Computed values

Si(100)-(2×1), with one H on each dimer atom, Si atom (in C3H9Si; bonded to 3 C, and to Si of the surface) of the adsorbed product of the step Si-H* + SiMe3(NMe2) → Si-SiMe3* + HNMe2, coverage 0.85 per nm²; HSE06 ΔSCF on r2SCAN+rVV10 geometries (remark: its lab check passed, but had no case like this; the product may have lower forms); BE(Si 2p3/2) relative to E_vac of the surface prior to adsorption (single-line experimental calibration) 104.52 eV; Si 2p3/2 BE shift from the substrate signal 0.61 eV